First-principles data

| Formula | Space group | System | Functional | Remark | Result |
|---|---|---|---|---|---|
| SrInVO4 | I4mm | at 5 GPa | TPSS | doubtful: the average over energy may be far from the value at the Fermi level itself, and can even change the other way | density of states within about 0.2 eV of the Fermi level 0.359 states/eV per atom |
| In2B2P3As | Pmm2 | under biaxial strain of +1.5% in the (100) plane, other dimensions fixed | DFT-PBEsol | - | density of states within about 0.2 eV of the Fermi level 0.121 states/eV per atom; energy relative to the unstrained cell 5.562 meV/atom; mean in-plane stress, positive in tension 3.211 GPa |
| elemental gallium-II | I-43d | -0.5% (111) biaxial strain | revPBE+D3(BJ) | - | density of states within about 0.2 eV of the Fermi level 0.398 states/eV per atom |
| LuZr | Cm | -0.8% uniaxial strain along [010] | DFT-PBEsol | - | density of states within about 0.2 eV of the Fermi level 1.213 states/eV per atom; energy relative to the unstrained cell 0.611 meV/atom; uniaxial stress, positive in tension -0.920 GPa |
| Zr4CN3 | Pm-3m | - | DFT-PBE | - | density of states within about 0.2 eV of the Fermi level 0.300 states/eV per atom; shear modulus (Hill average) 159.2 GPa; Young's modulus (Hill average) 392.3 GPa; elastic constant C11 518.3 GPa; elastic constant C12 107.3 GPa; elastic constant C44 134.0 GPa |
| TaNbCN | P3m1 | -2.4% biaxial strain in the (11-20) plane | DFT-PBEsol | - | density of states within about 0.2 eV of the Fermi level 0.564 states/eV per atom; energy relative to the unstrained cell 8.355 meV/atom; mean in-plane stress, positive in tension -3.822 GPa |
| ZrWS2 | Pmm2 | -1% uniaxial strain along [010] | rev-vdW-DF2 | - | density of states within about 0.2 eV of the Fermi level 0.521 states/eV per atom; mean Fermi velocity 4.800 10⁵ m/s; uniaxial stress, positive in tension -2.443 GPa |
| PbVCSn | P3m1 | - | PW91 | - | density of states within about 0.2 eV of the Fermi level 0.805 states/eV per atom; mean Fermi velocity 2.400 10⁵ m/s; spin polarisation near the Fermi level 52.37 %; largest spin moment on one atom 1.399 μB |
| Pt2SiGe | Pmc2_1 | - | DFT-PBEsol | - | density of states within about 0.2 eV of the Fermi level 0.235 states/eV per atom |
| TbLaTe6 | - | nanosheet | DFT-r2SCAN | - | density of states within about 0.2 eV of the Fermi level 0.227 states/eV per atom; spin polarisation near the Fermi level -11.70 %; largest spin moment on one atom 5.969 μB |
| MoCoSi | F-43m | - | DFT-r2SCAN | - | density of states within about 0.2 eV of the Fermi level 1.023 states/eV per atom; mean Fermi velocity 1.957 10⁵ m/s; spin polarisation near the Fermi level 85.57 %; largest spin moment on one atom 0.494 μB |
| PtNiSi2 | Pmn2_1 | +2.4% strain applied along the [100] axis | DFT-PBEsol | - | density of states within about 0.2 eV of the Fermi level 0.258 states/eV per atom; energy relative to the unstrained cell 3.482 meV/atom; uniaxial stress, positive in tension 3.613 GPa |
| CdMn3S4 | P-3m1 | at 1.5 GPa | DFT (LDA) | - | density of states within about 0.2 eV of the Fermi level 0.166 states/eV per atom; spin polarisation near the Fermi level 19.65 %; largest spin moment on one atom 3.891 μB |
| Zr3NbC4 | R-3m | under biaxial strain of +1% in the (0001) plane, other dimensions fixed | DFT-PBE | - | density of states within about 0.2 eV of the Fermi level 0.275 states/eV per atom; energy relative to the unstrained cell 4.384 meV/atom; mean in-plane stress, positive in tension 5.641 GPa |
| Sn2GeC | P-4m2 | +2% biaxial strain in the (001) plane, other dimensions held | DFT-PBE | - | density of states within about 0.2 eV of the Fermi level 0.191 states/eV per atom; mean Fermi velocity 3.607 10⁵ m/s; energy relative to the unstrained cell 8.029 meV/atom; mean in-plane stress, positive in tension 2.818 GPa |
| AlPN2 | P-6m2 | - | DFT (LDA) | - | density of states within about 0.2 eV of the Fermi level 0.383 states/eV per atom; mean Fermi velocity 5.043 10⁵ m/s |
| NbMoS4 | P-6m2 | - | rVV10 | - | density of states within about 0.2 eV of the Fermi level 0.462 states/eV per atom |
| SbAlP2 | P-4m2 | - | MS2 | - | density of states within about 0.2 eV of the Fermi level 0.384 states/eV per atom; mean Fermi velocity 5.350 10⁵ m/s |
| CuBiO2 | P4mm | - | optB88-vdW | - | density of states within about 0.2 eV of the Fermi level 0.198 states/eV per atom; mean Fermi velocity 4.993 10⁵ m/s |
| NbMoSe4 | P-6m2 | - | PBE+D3(BJ) | - | density of states within about 0.2 eV of the Fermi level 0.466 states/eV per atom; Drude plasma energy (mean over directions) 2.058 eV; Drude plasma energy (in the basal plane) 2.456 eV; Drude plasma energy (along c) 0.801 eV; resistivity times mean free path, ρλ (mean over directions) 30.48 10⁻¹⁶ Ω m²; resistivity times mean free path, ρλ (in the basal plane) 21.55 10⁻¹⁶ Ω m² |
| nickel disilicide (NiSi2) | Fm-3m | - | DFT-PBE | - | density of states within about 0.2 eV of the Fermi level 0.304 states/eV per atom; mean Fermi velocity 6.850 10⁵ m/s |
| Heusler TiFe2Sn | Fm-3m | - | DFT-PBEsol | doubtful | density of states within about 0.2 eV of the Fermi level 0.137 states/eV per atom |
| MoVC2 | Pmma | +1.5% (010) biaxial strain | WC | - | density of states within about 0.2 eV of the Fermi level 0.623 states/eV per atom |
| SnSiGe2 | R-3m | under biaxial strain of +2.25% in the (0001) plane, other dimensions fixed | TPSS | - | density of states within about 0.2 eV of the Fermi level 0.152 states/eV per atom |